Computed values

Task: estimate the DFT (PBEsol) result for diffusion of the Ni vacancy along the Σ5 (210)[001] symmetric tilt grain boundary in CsCl-type NiAl (remark: not checked against measurements).
Answer: defect segregation energy, E_seg, from the NiAl bulk to the boundary (negative for attraction) -0.03 eV